Relaxed structures from a DFT study of a Si dangling bond (backed by two O and one Si) near the interface of SiO2 on Si(110)

They can include metastable forms and reference structures, such as a clean host or a free molecule. Learned potentials proposed many of the starting structures, and made any amorphous part.

A reaction's end (ClH7O74Si152), relaxed in r2SCAN:
234
Lattice="10.8886 0 0 0 11.5491 0 -0.1241 0.8352 31.0585" pbc="T T T"
Si 1.518 0.32 0.617
Si 7.936 2.153 0.625
Si 1.515 4.066 0.571
Si 7.971 6.08 0.636
Si 2.853 6.031 0.669
Si 1.44 7.897 0.661
Si 2.732 9.865 0.695
Si 6.63 0.21 0.834
Si 2.926 2.197 0.794
Si 6.685 4.13 0.841
Si 8.072 9.929 0.802
Si 6.696 8.031 0.855
Si 9.511 2.192 2.43
Si 9.529 6.037 2.445
Si 0.021 0.292 2.487
Si 0.031 4.109 2.456
Si 0.002 7.956 2.541
Si 9.548 9.904 2.613
Si 4.07 6.033 2.684
Si 3.999 9.878 2.684
Si 5.356 0.239 2.766
Si 4.074 2.2 2.802
Si 5.411 4.118 2.773
Si 5.385 7.986 2.768
Si 8.19 2.188 4.441
Si 8.196 6.038 4.448
Si 1.302 0.275 4.498
Si 1.297 4.121 4.479
Si 2.662 6.038 4.548
Si 1.306 7.958 4.518
Si 8.189 9.891 4.548
Si 6.829 0.261 4.571
Si 2.643 2.199 4.616
Si 6.845 4.117 4.587
Si 6.833 7.963 4.589
Si 2.643 9.891 4.569
Si 10.861 0.267 6.442
Si 9.507 2.189 6.405
Si 10.855 4.119 6.42
Si 4.067 6.036 6.447
Si 9.504 6.045 6.415
Si 5.431 0.268 6.467
Si 4.066 2.195 6.485
Si 5.44 4.116 6.475
Si -0.025 7.961 6.456
Si 5.432 7.963 6.481
Si 4.063 9.891 6.457
Si 9.515 9.888 6.478
Si 8.142 2.191 8.336
Si 1.345 4.117 8.341
Si 8.137 6.045 8.343
Si 1.352 0.265 8.362
Si 6.782 0.266 8.386
Si 2.707 2.194 8.394
Si 6.785 4.116 8.394
Si 2.713 6.038 8.37
Si 1.355 7.963 8.368
Si 6.777 7.966 8.408
Si 2.713 9.889 8.389
Si 8.139 9.889 8.385
Si 4.063 2.191 10.313
Si 9.512 2.188 10.254
Si -0.023 4.121 10.257
Si 5.424 4.116 10.311
Si 4.069 6.042 10.296
Si 9.508 6.047 10.258
Si -0.01 7.965 10.289
Si 5.426 7.968 10.337
Si 4.065 9.889 10.323
Si 9.516 9.886 10.292
Si -0.016 11.812 10.284
Si 5.422 11.814 10.304
Si 2.683 2.191 12.214
Si 8.148 2.186 12.176
Si 1.338 4.126 12.179
Si 6.794 4.118 12.219
Si 2.707 6.046 12.209
Si 8.151 6.047 12.185
Si 1.344 7.969 12.223
Si 8.163 9.887 12.216
Si 1.338 11.805 12.218
Si 6.796 11.803 12.207
Si 6.791 7.975 12.263
Si 2.707 9.89 12.252
Si 4.073 2.176 14.104
Si 9.532 2.185 14.072
Si -0.021 4.117 14.092
Si 5.417 4.104 14.131
Si 4.089 6.059 14.117
Si 9.508 6.054 14.099
Si 9.506 9.882 14.149
Si -0.016 11.806 14.146
Si 5.42 11.816 14.113
Si -0.012 7.969 14.151
Si 5.427 7.983 14.203
Si 4.048 9.895 14.204
Si 1.461 4.093 15.917
Si 2.776 2.155 16.046
Si 8.22 2.192 15.998
Si 6.796 4.085 16.031
Si 8.093 6.036 15.972
Si 2.716 6.054 16.008
Si 8.068 9.902 16.022
Si 6.792 11.856 16.01
Si 1.313 7.966 16.105
Si 1.329 11.84 16.089
Si 6.715 7.971 16.191
Si 2.681 9.894 16.158
Si 0.189 4.151 17.821
Si 9.526 5.919 17.792
Si 9.63 2.312 17.905
Si 4.034 5.968 17.943
Si 10.669 7.974 17.913
Si 9.415 9.972 17.908
Si 5.479 11.8 17.949
Si 4.13 2.174 17.986
Si 5.465 4.1 17.982
Si -0.037 11.816 18.029
Si 4.018 9.987 18.136
Si 5.278 7.926 18.158
O 8.592 2.745 19.117
O 8.594 5.496 19.093
H 3.242 2.166 19.186
O 1.079 4.2 19.227
O 3.119 5.894 19.309
O 8.543 10.06 19.337
O 6.45 11.702 19.283
O 6.37 4.121 19.37
O 0.867 11.593 19.391
O 3.213 10.395 19.532
O 6.045 7.632 19.609
Si 7.956 4.129 19.685
Si 1.89 5.272 20.142
Si 0.305 7.93 20.159
Si 7.421 10.835 20.224
Si 1.816 10.662 20.327
O 0.9 6.474 20.544
H 9.216 8.777 20.546
O 1.202 9.199 20.611
O 9.725 8.02 20.871
Si 6.078 8.166 21.131
O 6.662 9.678 21.065
O 8.282 4.116 21.243
O 8.1 11.852 21.277
O 2.439 4.56 21.475
O 1.941 11.423 21.743
O 4.608 8.238 21.818
O 6.95 7.189 22.109
O 3.027 2.126 22.316
O 4.913 3.972 22.324
Si 3.313 3.706 22.51
O 6.595 1.999 22.688
Si 8.696 4.558 22.717
Si 7.683 0.814 22.757
O 9.158 6.12 22.815
Si 2.072 0.974 22.928
H -0.086 6.7 23.01
O 9.947 3.693 23.232
Cl 0.958 7.438 23.238
Si 6.052 3.375 23.326
Si 8.09 7.277 23.273
O 0.681 1.649 23.416
Si 4.427 8.353 23.429
O 8.393 8.872 23.439
O 6.979 11.159 23.539
O 8.997 1.264 23.554
O 7.331 4.343 23.574
O 3.203 9.322 23.796
Si 10.191 2.261 23.961
O 4.088 6.884 24.038
O 2.938 4.054 24.058
O 5.811 8.923 24.064
Si 7.215 9.722 24.201
O 2.741 11.833 24.239
H 0.435 9.349 24.367
O 0.807 10.174 24.703
O 5.327 3.172 24.767
O 7.853 6.851 24.84
Si 2.411 10.335 24.787
Si 3.926 3.774 25.326
O 10.109 2.511 25.566
Si 3.668 6.668 25.595
O 7.606 9.966 25.749
O 2.078 6.81 25.845
O 10.313 7.116 25.969
O 9.056 4.862 26.117
O 4.154 5.198 26.072
Si 8.822 6.465 26.087
H 6.657 0.734 26.271
O 3.267 2.695 26.311
O 2.91 10.069 26.31
O 4.413 7.856 26.386
Si 9.454 3.42 26.736
Si 0.811 7.022 26.808
Si 6.782 10.921 26.786
O 5.34 10.274 27.012
Si 4.094 9.283 27.084
O 8.118 2.782 27.406
O 8.123 7.034 27.425
O 1.375 1.325 27.576
Si 2.644 2.306 27.735
O 1.036 8.355 27.676
O 0.764 5.827 27.872
O 10.474 3.561 27.988
O 7.499 10.925 28.233
O 9.877 12.057 28.364
O 2.164 3.664 28.488
O 9.694 9.451 28.495
O 3.725 1.504 28.639
O 3.851 8.887 28.638
Si 0.753 4.442 28.664
O 7.397 4.943 28.718
Si 7.451 3.344 28.773
Si 7.415 6.543 28.784
Si 0.554 12.147 28.759
O 5.923 2.845 28.859
O 5.901 7.12 28.869
Si 0.368 9.206 28.853
O 1.122 10.639 28.944
Si 8.947 10.833 28.888
Si 4.753 7.975 29.635
Si 4.8 2.066 29.704
O 8.304 2.891 30.089
O 8.296 6.987 30.085
O 0.696 1.364 30.182
O 0.503 4.743 30.233
O 0.474 8.514 30.309
O 3.754 6.972 30.426
O 8.864 10.896 30.497
O 5.52 0.894 30.555
O 5.511 8.976 30.65
H 3.551 10.702 30.614
O 4.011 3.049 30.718
H 5.602 5.029 30.768

A reaction's end (ClH7O74Si152), relaxed in HSE06:
234
Lattice="10.8886 0 0 0 11.5491 0 -0.1241 0.8352 31.0585" pbc="T T T"
Si 1.509 4.051 0.542
Si 1.535 0.281 0.646
Si 7.941 2.123 0.656
Si 2.854 5.995 0.713
Si 7.964 6.052 0.669
Si 1.447 7.865 0.659
Si 2.744 9.829 0.724
Si 2.918 2.177 0.794
Si 8.064 9.903 0.817
Si 6.624 0.186 0.852
Si 6.69 4.098 0.872
Si 6.688 8.002 0.87
Si 0.029 4.081 2.44
Si 0.024 0.262 2.502
Si 9.515 2.163 2.452
Si 9.533 6.011 2.461
Si 0.006 7.929 2.541
Si 9.549 9.876 2.621
Si 4.074 6.011 2.718
Si 4.005 9.853 2.709
Si 5.351 0.222 2.78
Si 4.07 2.184 2.805
Si 5.412 4.095 2.797
Si 5.388 7.964 2.787
Si 1.307 0.252 4.506
Si 8.195 2.166 4.455
Si 1.298 4.099 4.469
Si 8.203 6.016 4.458
Si 1.31 7.937 4.519
Si 6.833 0.241 4.579
Si 2.644 2.179 4.619
Si 6.854 4.095 4.6
Si 2.661 6.016 4.567
Si 6.843 7.941 4.6
Si 2.646 9.869 4.585
Si 8.193 9.87 4.554
Si -0.02 0.249 6.447
Si 9.516 2.17 6.412
Si -0.026 4.101 6.415
Si 9.514 6.026 6.418
Si 5.439 0.251 6.472
Si 4.075 2.178 6.482
Si 5.447 4.098 6.481
Si 4.075 6.017 6.455
Si -0.019 7.944 6.455
Si 5.44 7.944 6.486
Si 4.074 9.873 6.463
Si 9.523 9.872 6.478
Si 8.154 2.176 8.34
Si 1.357 4.102 8.333
Si 8.149 6.03 8.341
Si 1.365 0.251 8.359
Si 6.794 0.252 8.388
Si 2.718 2.179 8.388
Si 6.798 4.101 8.393
Si 2.723 6.024 8.372
Si 1.368 7.949 8.361
Si 6.79 7.951 8.408
Si 2.725 9.875 8.389
Si 8.149 9.875 8.38
Si 9.525 6.035 10.249
Si 4.078 2.18 10.301
Si 9.528 2.177 10.253
Si -0.007 4.108 10.252
Si 5.438 4.104 10.305
Si 4.085 6.029 10.291
Si 0.006 7.954 10.279
Si 5.44 7.956 10.334
Si 4.082 9.879 10.315
Si 9.532 9.875 10.277
Si -0.001 11.801 10.279
Si 5.437 11.804 10.304
Si 2.704 2.182 12.2
Si 8.165 2.178 12.173
Si 1.359 4.117 12.171
Si 6.813 4.109 12.206
Si 2.726 6.036 12.201
Si 8.165 6.039 12.168
Si 1.369 7.96 12.204
Si 2.729 9.884 12.24
Si 8.178 9.88 12.192
Si 1.359 11.797 12.206
Si 6.814 11.796 12.207
Si 6.809 7.967 12.254
Si 4.102 2.17 14.082
Si 9.556 2.178 14.064
Si -0.004 4.115 14.081
Si 5.441 4.1 14.114
Si 4.114 6.055 14.103
Si 9.527 6.05 14.073
Si 0.007 7.962 14.119
Si 9.529 9.874 14.109
Si 0.004 11.799 14.129
Si 5.453 11.811 14.124
Si 5.449 7.979 14.195
Si 4.074 9.891 14.186
Si 1.482 4.097 15.901
Si 8.112 6.048 15.942
Si 2.788 2.158 16.004
Si 8.257 2.189 15.998
Si 6.837 4.081 16
Si 2.739 6.054 15.991
Si 8.114 9.887 15.982
Si 6.838 11.847 16.024
Si 1.326 7.96 16.071
Si 2.694 9.886 16.121
Si 1.354 11.836 16.064
Si 6.737 7.974 16.185
Si 0.205 4.174 17.803
Si 9.539 5.922 17.76
Si 4.14 2.183 17.929
Si 9.671 2.318 17.907
Si 5.504 4.086 17.937
Si 4.075 5.952 17.915
Si 10.703 7.973 17.9
Si 9.426 9.994 17.888
Si 5.475 11.808 17.937
Si -0.003 11.816 18.008
Si 4.034 9.985 18.085
Si 5.293 7.925 18.156
O 8.605 5.48 19.047
H 3.256 2.192 19.131
O 8.658 2.745 19.141
O 1.037 4.298 19.235
O 8.428 10.236 19.172
O 6.404 4.082 19.324
O 3.181 5.83 19.288
O 0.883 11.578 19.375
O 6.304 11.74 19.359
O 3.235 10.413 19.471
O 6 7.636 19.635
Si 7.981 4.123 19.67
Si 0.504 7.925 20.098
Si 1.951 5.269 20.151
Si 7.369 10.867 20.197
Si 1.866 10.684 20.303
O 1.311 9.201 20.625
O 1.117 6.55 20.675
Cl 9.495 8.057 20.835
Si 6.054 8.189 21.15
O 6.687 9.674 21.05
O 8.266 4.174 21.235
O 8.039 11.88 21.267
O 2.461 4.471 21.44
O 2.022 11.461 21.695
O 4.586 8.318 21.832
O 6.867 7.198 22.169
O 4.91 3.971 22.343
O 3.068 2.091 22.397
Si 3.32 3.676 22.522
O 6.543 1.985 22.749
Si 8.683 4.575 22.721
Si 7.635 0.818 22.753
H 9.718 9.755 22.795
O 10.453 10.381 22.782
Si 2.071 0.945 22.934
O 9.095 6.126 22.907
H 10.053 11.251 22.858
O 9.935 3.686 23.195
O 0.65 1.619 23.374
Si 6.031 3.383 23.361
Si 7.989 7.223 23.358
Si 4.379 8.374 23.441
O 8.996 1.252 23.501
O 8.309 8.821 23.536
O 6.988 11.143 23.543
O 7.331 4.31 23.583
O 3.141 9.295 23.84
Si 10.178 2.272 23.934
O 2.901 4.056 24.045
O 4.075 6.88 24.003
O 5.738 8.959 24.122
H 0.285 10.048 24.208
Si 7.148 9.725 24.258
O 2.63 11.76 24.258
O 5.298 3.229 24.8
O 7.718 6.805 24.913
Si 2.374 10.275 24.885
O 0.821 9.928 25.026
Si 3.866 3.782 25.327
O 10.079 2.507 25.537
Si 3.557 6.67 25.53
O 1.956 6.881 25.627
O 7.564 10.008 25.784
O 10.227 7.091 25.926
O 9.002 4.831 26.129
O 3.999 5.21 26.072
Si 8.757 6.429 26.108
O 3.239 2.665 26.286
O 4.297 7.802 26.394
O 2.996 10.108 26.373
H 6.426 12.222 26.354
Si 9.449 3.404 26.737
Si 0.759 7.029 26.696
Si 6.727 10.886 26.872
Si 4.074 9.205 27.157
O 5.404 10.072 27.211
O 8.145 2.744 27.444
O 8.115 7.003 27.47
O 1.401 1.287 27.598
O 0.992 8.304 27.646
Si 2.659 2.28 27.73
O 0.843 5.782 27.708
O 10.499 3.57 27.956
O 7.534 10.983 28.257
O 9.917 12.034 28.401
O 2.184 3.639 28.473
O 9.694 9.436 28.527
O 3.764 1.5 28.619
Si 0.795 4.459 28.595
O 3.787 8.765 28.692
Si 7.48 3.311 28.809
O 7.423 4.907 28.751
Si 7.411 6.503 28.823
Si 0.372 9.164 28.841
Si 0.594 12.098 28.778
O 5.953 2.823 28.898
O 5.891 7.056 28.903
O 1.145 10.585 28.934
Si 8.97 10.827 28.918
Si 4.81 2.05 29.716
Si 4.744 7.902 29.676
O 8.325 2.868 30.129
O 8.285 6.955 30.121
O 0.741 1.302 30.202
O 0.562 4.812 30.159
O 0.506 8.476 30.297
O 3.783 6.894 30.498
O 8.863 10.875 30.523
O 5.511 0.878 30.578
H 3.566 10.676 30.646
O 3.999 3.022 30.719
O 5.507 8.925 30.664
H 5.613 4.985 30.797

A reaction's end (ClH7O74Si152), relaxed in HSE06:
234
Lattice="10.8886 0 0 0 11.5491 0 -0.1241 0.8352 31.0585" pbc="T T T"
Si 1.526 0.316 0.649
Si 1.52 4.064 0.579
Si 7.937 2.159 0.653
Si 2.855 6.032 0.685
Si 7.968 6.083 0.654
Si 1.443 7.897 0.683
Si 2.736 9.862 0.729
Si 2.928 2.196 0.816
Si 8.061 9.933 0.816
Si 6.625 0.218 0.855
Si 6.686 4.133 0.867
Si 6.691 8.031 0.873
Si 0.02 0.293 2.506
Si 9.512 2.194 2.452
Si 0.031 4.111 2.463
Si 9.528 6.037 2.459
Si -0.001 7.956 2.555
Si 9.547 9.905 2.621
Si 4.071 6.033 2.699
Si 4.003 9.878 2.711
Si 5.355 0.242 2.786
Si 4.079 2.204 2.82
Si 5.413 4.121 2.796
Si 5.384 7.986 2.786
Si 1.303 0.276 4.51
Si 8.191 2.19 4.455
Si 1.296 4.123 4.485
Si 8.198 6.039 4.458
Si 1.306 7.96 4.528
Si 6.833 0.262 4.584
Si 2.642 2.202 4.626
Si 6.85 4.119 4.603
Si 2.66 6.04 4.557
Si 6.837 7.964 4.6
Si 2.642 9.892 4.587
Si 8.19 9.892 4.555
Si -0.027 0.269 6.45
Si 9.51 2.191 6.413
Si 10.856 4.122 6.424
Si 9.507 6.046 6.421
Si 5.432 0.27 6.473
Si 4.068 2.197 6.489
Si 5.44 4.118 6.483
Si 4.069 6.038 6.45
Si -0.025 7.963 6.462
Si 5.433 7.965 6.487
Si 4.066 9.892 6.466
Si 9.518 9.89 6.483
Si 8.143 2.193 8.338
Si 1.349 4.119 8.339
Si 8.138 6.047 8.343
Si 1.355 0.267 8.363
Si 6.784 0.268 8.387
Si 2.709 2.195 8.394
Si 6.787 4.118 8.395
Si 2.715 6.041 8.37
Si 1.358 7.965 8.368
Si 6.78 7.968 8.41
Si 2.716 9.891 8.392
Si 8.14 9.891 8.385
Si 9.516 2.191 10.25
Si 4.066 2.193 10.308
Si -0.021 4.123 10.252
Si 5.426 4.118 10.307
Si 4.072 6.044 10.292
Si 9.511 6.049 10.252
Si -0.008 7.967 10.284
Si 5.429 7.97 10.335
Si 4.069 9.891 10.321
Si 9.519 9.888 10.287
Si -0.014 11.813 10.28
Si 5.424 11.816 10.3
Si 2.683 2.192 12.203
Si 8.15 2.189 12.166
Si 1.342 4.129 12.169
Si 6.799 4.12 12.209
Si 2.708 6.048 12.2
Si 8.154 6.05 12.174
Si 1.348 7.971 12.212
Si 2.71 9.892 12.244
Si 8.166 9.889 12.208
Si 1.342 11.806 12.208
Si 6.801 11.805 12.198
Si 6.796 7.977 12.257
Si 4.078 2.177 14.085
Si 9.538 2.186 14.056
Si -0.018 4.12 14.08
Si 5.418 4.106 14.112
Si 4.094 6.063 14.103
Si 9.514 6.057 14.083
Si -0.007 7.971 14.135
Si 9.509 9.883 14.138
Si -0.013 11.807 14.132
Si 5.423 11.818 14.099
Si 5.431 7.986 14.193
Si 4.053 9.896 14.191
Si 1.472 4.094 15.896
Si 8.093 6.041 15.948
Si 2.784 2.155 16.023
Si 8.225 2.193 15.978
Si 6.806 4.086 16
Si 2.72 6.057 15.991
Si 8.069 9.903 16.007
Si 6.797 11.857 15.991
Si 1.317 7.967 16.084
Si 2.682 9.896 16.138
Si 1.336 11.842 16.066
Si 6.715 7.973 16.182
Si 0.195 4.157 17.795
Si 9.53 5.92 17.761
Si 9.64 2.317 17.878
Si 5.481 4.096 17.946
Si 4.045 5.959 17.921
Si 10.669 7.976 17.885
Si 9.418 9.978 17.891
Si 5.483 11.795 17.928
Si 4.143 2.174 17.956
Si -0.032 11.822 18.002
Si 5.271 7.927 18.149
Si 4.013 9.991 18.116
O 8.615 2.747 19.097
O 8.603 5.49 19.059
H 3.257 2.177 19.155
O 1.071 4.212 19.205
O 6.387 4.111 19.329
O 3.142 5.854 19.288
O 8.559 10.075 19.325
O 6.451 11.686 19.26
O 0.867 11.605 19.364
O 3.207 10.41 19.506
O 6.023 7.639 19.605
Si 7.969 4.127 19.655
Si 1.899 5.267 20.119
Si 0.319 7.933 20.126
Si 7.426 10.834 20.208
Si 1.81 10.674 20.301
O 0.94 6.493 20.512
H 9.233 8.767 20.511
O 1.202 9.21 20.572
O 9.742 8.014 20.834
O 6.676 9.673 21.044
Si 6.078 8.17 21.126
O 8.283 4.123 21.214
O 8.083 11.859 21.265
O 2.427 4.552 21.457
O 1.915 11.423 21.724
O 4.615 8.255 21.824
O 6.942 7.194 22.107
O 2.986 2.12 22.299
O 4.889 3.943 22.306
Si 3.29 3.693 22.495
Si 7.668 0.805 22.749
O 6.579 1.986 22.692
Si 8.674 4.554 22.694
O 9.138 6.113 22.809
Si 2.039 0.967 22.914
H 10.775 6.71 22.996
O 9.911 3.678 23.222
Cl 0.932 7.442 23.221
Si 6.03 3.366 23.311
Si 8.075 7.267 23.278
O 0.649 1.637 23.411
Si 4.432 8.361 23.432
O 8.389 8.858 23.442
O 7.301 4.345 23.535
O 6.969 11.142 23.519
O 8.975 1.25 23.555
O 3.218 9.337 23.797
Si 10.163 2.254 23.958
O 2.924 4.043 24.042
O 4.074 6.897 24.036
O 5.818 8.911 24.074
Si 7.217 9.717 24.197
O 2.716 11.833 24.222
H 0.466 9.327 24.361
O 0.822 10.142 24.731
O 5.313 3.18 24.756
O 7.856 6.842 24.846
Si 2.421 10.338 24.791
Si 3.909 3.774 25.311
O 10.084 2.514 25.561
Si 3.649 6.673 25.589
O 7.617 9.981 25.735
O 2.062 6.825 25.839
O 10.304 7.102 25.996
O 9.037 4.857 26.128
O 4.127 5.199 26.052
Si 8.813 6.459 26.101
H 6.637 0.732 26.266
O 3.258 2.697 26.303
O 2.943 10.086 26.307
O 4.398 7.848 26.391
Si 9.453 3.423 26.744
Si 0.808 7.027 26.82
Si 6.793 10.921 26.781
O 5.37 10.246 27.025
Si 4.108 9.279 27.088
O 8.134 2.785 27.443
O 8.11 7.027 27.437
O 1.396 1.32 27.606
Si 2.659 2.31 27.737
O 1.029 8.358 27.688
O 0.794 5.837 27.886
O 10.495 3.578 27.972
O 7.527 10.94 28.215
O 9.901 12.057 28.397
O 2.178 3.667 28.484
O 9.705 9.458 28.526
O 3.755 1.525 28.633
O 3.866 8.886 28.642
Si 0.772 4.447 28.663
O 7.406 4.947 28.745
Si 7.467 3.352 28.806
Si 7.413 6.543 28.803
Si 0.577 12.141 28.787
O 5.942 2.856 28.898
O 5.899 7.112 28.89
Si 0.377 9.208 28.873
Si 8.956 10.84 28.903
O 1.138 10.634 28.966
Si 4.755 7.975 29.647
Si 4.807 2.077 29.722
O 8.315 2.908 30.125
O 8.288 6.99 30.104
O 0.72 1.35 30.21
O 0.526 4.738 30.234
O 0.489 8.519 30.327
O 3.749 6.983 30.441
O 8.833 10.901 30.505
O 5.516 0.906 30.578
H 3.556 10.7 30.649
O 4.002 3.047 30.732
O 5.513 8.968 30.666
H 5.6 5.025 30.798
